DFT results

Formula  System  Theory  Remark  Density of atomic contacts across the interface between film-side O and electrode-side Pt [per nm²]  Minimum d(O–Pt) across the interface (film O, electrode Pt) [Å]  Average O(film)–Pt(electrode) contact distance [Å]  Density of atomic contacts across the interface between film-side K and electrode-side Pt [per nm²]  Minimum d(K–Pt) across the interface (film K, electrode Pt) [Å]  Average K(film)–Pt(electrode) contact distance [Å]
ferroelectric t-KNbO3(001) (P4mm) between (001)-oriented platinum plates with no voltage across them  16 cation planes thick, ending in NbO2 below and KO above, fcc Pt strained to fit the film, abrupt single-domain model, polarized toward the top interface, reached by spontaneous reversal from the opposite polarity, at the interface that the polarization points toward  r2SCAN+rVV10  not checked against measurements  6.3  2.23  2.23  31.7  2.80  3.50